DFT results

r2SCAN meta-GGA predicts that Rh4NiAgAl6 (C2/m) has a volume per atom of 13.5 Å3/atom.

r2SCAN meta-GGA gives CaNbNO2 (I4/mcm) a harmonic mean of the directional hole effective masses of 0.376 m₀.

SevenNet-l3i5 (machine-learned potential) gives LuNiGa2 (Cmcm) a heat of formation of -0.65 eV per atom.

GGA-PBEsol gives K4NiO4 (C2/m) (spin-unpolarized) an average DOS within approximately ±0.4 eV of the Fermi level of 1.193 states/eV per atom and an energy with respect to the ferromagnetically initialized state of 333.6 meV per Ni atom.

MACE-MPA-0 (machine-learned potential) gives Sc3CoAg2 (P4/mmm) an arithmetic mean of the Voigt and Reuss shear moduli of 34.50 GPa, a Young's modulus (Voigt–Reuss–Hill average) of 90.64 GPa, an elastic stiffness coefficient c11 of 119.2 GPa, an elastic stiffness coefficient c12 of 50.47 GPa, an elastic stiffness coefficient c13 of 68.90 GPa and an elastic stiffness coefficient c33 of 116.3 GPa.

GGA-PBEsol predicts that HgZnS2 (R3m) has a harmonic mean of the directional hole effective masses of 0.146 m₀.

DFT-LDA gives C3H6N8 (P-1) (at 4 gigapascals) a harmonic mean of the directional hole effective masses of 2.785 m₀.

GGA-PBEsol gives Ca2Cu3Ga (R-3m) (remark: without LO-TO splitting) a maximum zone-center phonon frequency (no LO-TO splitting) of 219 cm^-1.

TASK gives FeTeCl7 (P1) (at 8 gigapascals) a maximum site-projected spin moment of 3.960 μB.

PET-OMat-S (machine-learned potential) predicts that Nb2RuTi3 (P6_3/mmc) has a heat of formation of -0.19 eV per atom.

Experimentally, InAs (F-43m) at ambient pressure has a Poisson's ratio of 0.28 (polycrystal), a longitudinal speed of sound of 4.35 km/s and a transverse speed of sound of 2.35 km/s. Experimentally, InAs (sphalerite, F-43m) at ambient pressure has a Debye temperature of 249 K. vdW-DF3-opt2 predicts that rock-salt indium monoarsenide (Fm-3m) (at 1 gigapascals) has an elastic stiffness coefficient c44 of 16.95 GPa, a Poisson's ratio (Voigt–Reuss–Hill average) of 0.319, a longitudinal sound velocity v_l (polycrystalline) of 3.956 km/s, a speed of sound (shear waves, polycrystal) of 2.040 km/s and a Debye characteristic temperature from elastic data of 239.5 K.

r2SCAN meta-GGA gives Au4Ga3Sb (I4/mmm) an average DOS within approximately ±0.2 eV of the Fermi level of 0.386 states/eV per atom.